Calculated properties

monoclinic HfO2 (space group P21/c, #14), Au substitutional on Hf, net spin 1 μB at charge 0 and 0 μB at charge -1 by DD-r2SCAN (remark: one charge is never the lowest (negative U); the host also self-traps holes; such barriers missed their lab check, and real ones can be far lower) -> Marcus-theory energy barrier to hole capture, initial charge -1 0.01 eV
Sm-doped orthorhombic Pbcn HfO2 with 6.25% of cation sites doped and charge-compensating O vacancies on 1.56% of O sites, stress-free, one quasi-random Hf30Sm2O63 cell by r2SCAN+rVV10 -> cell volume normalised by the number of cation sites 36.39 Å^3
intermetallic RuAl (space group Pm-3m, #221), (210)-oriented surface, outer planes as cut: Ru/Al/Ru/Al at depths of 0.0/0.7/1.3/2.0 Å by RPBE//rev-vdW-DF2 (remark: not checked against measurements) -> surface formation energy (at mid-range chemical potentials) 2.7 J/m²
surface reaction CH2C(O)CHC(CH2)O_ads → CH2C(CH)O_ads + CH2CO_ads over Ru(10-15) by optB88-vdW//rev-vdW-DF2 (remark: not checked against measurements) -> energy change of the surface reaction, each species adsorbed on its own 0.53 eV
C15 TaV2 (space group Fd-3m, #227) by r2SCAN + Boltzmann transport with electron-phonon scattering (remark: this method missed its lab check; the mean free path is too short for Boltzmann transport to be reliable) -> phonon-limited electrical resistivity at 295 K 120 μΩ·cm, EMFP at 295 K (ρλ product / phonon-limited resistivity) 0.781 nm
amorphous InGaZnO4 (cooled at 270 K/ps), Zn atom (bonded to 4 O at 1.90 to 2.01 Å) (the higher in coupling of 2 such), defect-free, quenched sample 5 by LAK on r2SCAN geometries (remark: such values missed their lab check; a learned potential made the glass) -> ⁶⁷Zn C_Q 19.8 MHz
fragmentation of gas-phase C2F5CH2OH⁺ to CH2OH⁺ and neutral C2F5, parent molecule: 2,2,3,3,3-pentafluoro-1-propanol by ωB97M-V//ωB97X-D3(BJ) (remark: not checked against measurements) -> energy change on dissociation at 0 K 0.60 eV
CH2OH adsorbed on Si-terminated NiSi2(111) by r2SCAN+rVV10//rev-vdW-DF2 (remark: the same calculation in rev-vdW-DF2 missed its lab check) -> E_f [CH4(g)/H2O(g)/H2(g) reference] 0.82 eV
a-SiO2 with a surface OH coverage of 4.1 per nm², reaction O-H* + HfCl4 → O-HfCl3* + HCl at a full inhibitor layer of butylphosphonic acid (bound by BuPO3H2 + OH* → PC4H10O3* + H2O; 3.4 per nm²), 1.45 nm² cell, gas at 10 Pa by transition-state theory on HSE06-D3(BJ)//r2SCAN+rVV10 (remark: not checked against measurements; an unconfirmed saddle; one patch of a glass that a learned potential made; the separated products may be too high; the slab has a lower form; with estimated vibrations) -> base-10 logarithm of the per-site net rate in s⁻¹ at 150 °C, assuming no competing reactions -17.3, base-10 logarithm of the per-site net rate in s⁻¹ at 250 °C, assuming no competing reactions -11.7, base-10 logarithm of the per-site net rate in s⁻¹ at 350 °C, assuming no competing reactions -7.8
Mo(N(CH3)2)4 adsorbed on Mo(110) precovered with 9.1 O per nm², 1.75 nm² cell by rev-vdW-DF2 (remark: this method missed its lab check on clean surfaces; an adsorbed state may be short-lived) -> change in E_ads with respect to the pristine surface (positive = less strongly bound) 0.61 eV
H_i in a-In-Ga-Zn-O (In:Ga:Zn = 3:1:2), mean over O sites bonded to 2 In + 1 Ga by DFT-r2SCAN (remark: a learned potential made the glass; not checked against measurements) -> energy relative to the mean O site, charge state +1 -0.02 eV
rutile SnO2 (space group P42/mnm), Si on Sn's site, charge +1, spin 1/2, about C2v symmetry, nucleus: O with 1 Si at 1.82 Å and 2 Sn at 2.12 to 2.14 Å, 2.64 Å from the atom with the most spin, mean of 4 alike by DFT-HSE06 -> l = 1 component of the spin population in the atom's PAW sphere 0.023 electrons
reaction CH3C(N)NC(CH2)CH2O* + O* → CH3C(N)NC(CH2)CHO* + OH* on the Cu(111) surface by r2SCAN+rVV10//rev-vdW-DF2 (remark: the same calculation in rev-vdW-DF2 missed its lab check) -> ΔE‡ from the separately adsorbed reactants 1.30 eV
Ni(111) with adsorbed SiCl4 and no other surface species or termination layer, coverage 1.20 per nm², intact by vdW-DF2 (remark: the same calculation in r2SCAN+rVV10 missed its lab check; at best metastable, as a reacted form is lower in r2SCAN+rVV10) -> adsorption energy E_ads (negative = exothermic) -0.39 eV
clean (0001) face of Al2O3 in the alpha phase, O atom (bonded to C and Ti) of intact adsorbed Ti(OiPr)4, coverage 0.73 per nm² by HSE06 ΔSCF on r2SCAN+rVV10 geometries (remark: not checked against measurements) -> core-level O 1s binding-energy shift (relative to O bonded to C and Ti in gaseous Ti(OiPr)4) -0.32 eV
gas-phase reaction Ge(NiPr2)4 → GeH(NiPr2)3 + iPrN=CMe2 by ωB97M(2)//PBE0-D3(BJ) (remark: not checked against measurements) -> Δ‡H at 298 K (one step) 270.8 kJ/mol
amorphous oxide with a metal composition of In:Ga:Zn = 1:2:1, O atom (bonded to 1 In, 1 Ga and 1 Zn at 1.78 to 2.08 Å), defect-free, quenched sample 1 by DFT-r2SCAN (remark: such values missed their lab check; a learned potential made the glass) -> C_Q (e²qQ/h) of ¹⁷O 4.84 MHz, EFG asymmetry parameter η 0.53
OH/H-terminated GaN(10-10) (one OH per surface Ga, one H per surface N), etch step *Ga + *NH2 + HF(g) → *Ga-F + NH3(g) (HF turning NH2 into NH3; once the site has reacted with 1 HF), 0.99 nm² cell by rev-vdW-DF2//r2SCAN+rVV10 (remark: not checked against measurements; a better way to the gas may need less) -> energy required to desorb the volatile reaction product 0.42 eV
gas-phase electron-impact dissociative ionization e + SiF2(NH2)2 → SiF2(NH2)⁺ + NH2 + 2e by B2GP-PLYP-D3(BJ)//ωB97X-D3(BJ) (remark: not checked against measurements) -> 0 K thermochemical limit for the reaction 12.50 eV
SiF3CH3* → CH3* + SiF3* over the Si-terminated (011) facet of PtSi (b < a < c) by harmonic transition-state theory on rev-vdW-DF2 (remark: this method missed its lab check on barriers) -> log10 of the forward rate coefficient in s⁻¹ at 200 °C -5.6, log10 of the forward rate coefficient in s⁻¹ at 300 °C -2.6, log10 of the forward rate coefficient in s⁻¹ at 400 °C -0.5, common logarithm of the rate constant of the back reaction in s⁻¹ per site, at 300 °C and unit coverages -11.4, log10 of the probability of reaction per surface impingement from the gas at 300 °C -15.8
Y,V-codoped polar orthorhombic ZrO2 (Pca2₁) with 9.38% Y and 9.38% V on the cation sites, stress-free, one quasi-random Zr26Y3V3O64 cell by r2SCAN+rVV10 (remark: the polar phase is strongly distorted) -> εr^S (static, mean) 38.8, clamped static relative permittivity along a (long axis) 30.4, εb at fixed strain (static) 34.8, static dielectric constant along the polar c axis at fixed strain 51.4
the gas-phase reaction As(NHtBu)3 → As(NH2)(NHtBu)2 + Me2C=CH2 by PBE0-D3(BJ) (remark: not checked against measurements) -> molar enthalpy of reaction, Δ_rH_m, at 298 K 74.2 kJ/mol, reaction entropy at 298 K and 1 bar 207 J/(mol K)
SiCl2CH3(ads) → SiClCH3(ads) + Cl(ads) on the Ir(111) surface by harmonic transition-state theory on rev-vdW-DF2 (remark: this method missed its lab check on barriers) -> log10 of the forward rate coefficient in s⁻¹ at 200 °C 9.4, log10 of the forward rate coefficient in s⁻¹ at 300 °C 9.9, log10 of the forward rate coefficient in s⁻¹ at 400 °C 10.2, common logarithm of the rate constant of the back reaction in s⁻¹ per site, at 300 °C and unit coverages 6.1
alpha-Ga2O3 (space group R-3c, #167), V_Ga, charge -3, no free-carrier scattering, averaged over directions by PBEsol (partly with r2SCAN force constants) + T-matrix and Boltzmann transport (remark: the same calculation in r2SCAN missed its lab check on dopants that give free carriers; the defect's scattering is probably a little low; the change in the bonds probably reaches beyond the atoms calculated; a lower structure may have been missed; this charge state may not be the stable one) -> defect concentration at which κ_latt(300 K) is 10% below its defect-free value 4.3e+19 cm^-3, defect concentration at which κ_latt(300 K) is 50% below its defect-free value 7.1e+20 cm^-3